Calculated properties

Q: What does rev-vdW-DF2 give for Sn$_2$S$_3$Se (P$\bar{1}$) (remark: doubtful)?
A: The CBM effective mass is 0.37 mₑ.

Q: What does DFT-PBEsol give for the Y-Co-Cu compound Y$_3$Co$_7$Cu$_2$ (R$\bar{3}$m) (on the lattice of Y3Co7Pt2)?
A: The magnetic moment is 0.62 Bohr magnetons per atom.